Simulation summary

Compound & Space group & System & Theory & D(E) averaged from about 0.4 eV below to about 0.4 eV above E$_F$ [states/eV per atom] \\
\hline
N$_5$Ta$_3$W$_2$ & Amm2 & neutral vacancy on the nitrogen sublattice (V$_\text{N}$) (site 3 of 5), supercell size: 50 atoms & r2SCAN & 0.309 \\